- atomic H adsorbed on Ru(10-15) precovered with 1.8 dmbd per nm², 1.69 nm² cell, dmbd: 2,3-dimethylbutadiene: rev-vdW-DF2 q_Bader(ads) -0.29 e, adsorption-induced work function change 0.01 eV, highest harmonic vibrational frequency of the adsorbate 1130 cm-1
- HfCp(NMe2)3 on the bare (111) face of Rh, coverage 1.01 per nm², intact: r²SCAN+rVV10 (remark: partly dissociated, with a bond stretched by over 18%) total Bader charge summed over the adsorbate atoms, net of nuclear charge 0.14 e
- IrCp adsorbed on Ir(111) precovered with 3.9 N per nm², 1.03 nm² cell: rev-vdW-DF2 q_Bader(ads) 0.61 e, adsorption-induced work function change -1.58 eV, highest harmonic vibrational frequency of the adsorbate 3159 cm-1